Q: What does revPBE give for rhombohedral Fe3GaO6 (space group R3, #146) (remark: doubtful)?
A: The mean electron mass is 3.60 m_e.

Task: estimate the r²SCAN result for monoclinic Al7Bi4CrO18 (space group P2, #3).
Answer: largest spin moment on one atom 2.860 μB